Simulation summary

crystal; space group; functional; result; lab value
PbC (lead carbide); P6₃/mmc, hexagonal; LDA; "mass density 11.31 g/cm³; mean nearest-neighbour (NN) spacing 2.529 Å; lattice parameter a 3.469 Å; c-axis lattice parameter 6.180 Å; closest interatomic contact involving lead 2.529 Å"; -
Ta₂CrN₃ (tantalum chromium nitride); Immm, orthorhombic; PBE; "mass density 12.30 g/cm³; mean nearest-neighbour (NN) spacing 2.129 Å; lattice parameter a 3.077 Å; b-axis length 4.327 Å; c-axis lattice parameter 9.246 Å; mean distance d_avg of the 6 nearest atoms from the Ta site 2.205 Å"; -
TiO₂ (titanium oxide); Pnma, orthorhombic; PBEsol; "mass density 2.664 g/cm³; mean nearest-neighbour (NN) spacing 1.827 Å; lattice parameter a 5.935 Å; b-axis length 3.731 Å; c-axis lattice parameter 8.991 Å; closest interatomic contact involving titanium 1.774 Å"; TiO2 (phase not stated): density = 4.26 g/cm³ (theoretical density)
HfS2; P63/mmc; rev-vdW-DF2; "mass density 6.136 g/cm³; mean nearest-neighbour (NN) spacing 2.562 Å; lattice parameter a 3.514 Å; c-axis lattice parameter 12.28 Å; mean distance d_avg of the 3 nearest atoms from the S site 2.562 Å"; HfS2 (hexagonal, P-3m1): density = 6 g/cm³